| crystal | symmetry | system | method | remark | result |
|---|---|---|---|---|---|
| unsupported (100) thin film of I41/amd anatase TiO<sub>2</sub> with a thickness of 12 metal-atom layers | - | clean slab | one-shot HSE06 on r²SCAN+rVV10 orbitals and geometries | not checked against measurements | surface energy (mean of both faces) 0.70 J/m2 |
| a free-standing (010) film of 6 cation layers cut from polar orthorhombic (Pca21) ZrO2 | - | polar axis c, bare | HSE06 on r²SCAN+rVV10 geometries | not checked against measurements | surface energy (mean of both faces) 1.75 J/m2; energy relative to the bulk monoclinic (P21/c) phase 549.5 meV per cation; energy of the crystal that it was cut from relative to the bulk monoclinic (P21/c) phase 62.7 meV per cation; magnitude of the difference between its faces' vacuum levels 0.00 eV |
| isolated slab with 5 metal-atom layers built from bulk P21/c HfO<sub>2</sub> in the (111) orientation | - | 4 O_ads (peroxide)/49 Å² on each face | r²SCAN+rVV10 | not checked against measurements | surface energy (mean of both faces, relative to the crystal and free O2 at 0 K) 2.29 J/m2; energy relative to the bulk monoclinic (P21/c) phase and free O2 at 0 K 694.2 meV per cation; energy change from the bare film (per O added as a peroxide, taking up O2, negative if favorable) 0.424 eV; magnitude of the difference between its faces' vacuum levels 0.01 eV; change in ionisation energy from the bare film (from the bulk band edge, mean of both faces) 1.11 eV |
| isolated slab with 5 metal-atom layers built from bulk P21/c Hf<sub>0.5</sub>Zr<sub>0.5</sub>O<sub>2</sub> in the (-111) orientation | - | 1×2 slab model, Hf and Zr on alternating atomic planes, nothing adsorbed | r²SCAN on r²SCAN+rVV10 geometries | not checked against measurements | surface energy (mean of both faces) 1.20 J/m2; energy relative to the bulk monoclinic (P21/c) phase 328.3 meV per cation; magnitude of the difference between its faces' vacuum levels 0.00 eV |
| free-standing (0001) film of 4 cation layers cut from hexagonal (P-3m1) La2O3 | - | clean slab, indexed to a 3.9 × 3.9 × 6.1 Å bulk cell | one-shot HSE06 on r²SCAN+rVV10 orbitals and geometries | not checked against measurements | surface energy (mean of both faces) 0.72 J/m2; energy relative to the bulk hexagonal (P-3m1) phase 301.1 meV per cation |
| unsupported 6-cation-layer slab model of the rutile (P42/mnm) SnO<sub>2</sub> (100) surface | - | 2×1 cell, with 1 × (O replaced by 2 Cl) on each face per 30 Å² cell | one-shot HSE06 on r²SCAN+rVV10 orbitals and geometries | not checked against measurements | surface energy (mean of both faces, relative to the crystal and free HCl and H2O at 0 K) 0.76 J/m2; energy relative to the bulk rutile (P42/mnm) phase and free HCl and H2O at 0 K 241.6 meV per cation; energy change from the bare film (per O replaced by 2 Cl, taking up HCl and giving off H2O, negative if favorable) -1.099 eV; change in ionisation energy from the bare film (from the bulk band edge, mean of both faces) 0.36 eV |
| a free-standing (11-20) film of 3 cation layers cut from wurtzite (P63mc) ZnO | - | bare | r²SCAN on r²SCAN+rVV10 geometries | not checked against measurements | surface energy (mean of both faces) 1.21 J/m2; energy relative to the bulk wurtzite (P63mc) phase 731.4 meV per cation; magnitude of the difference between its faces' vacuum levels 0.00 eV |
| (211) NbAl<sub>3</sub> surface | I4/mmm | outer planes as cut: Nb/Al/Al/Al at depths of 0.0/0.4/0.8/1.3 Å, axes: 3.8 × 3.8 × 8.6 Å | optB88-vdW//rev-vdW-DF2 | not checked against measurements | surface energy (at mid-range chemical potentials) 2.52 J/m2 |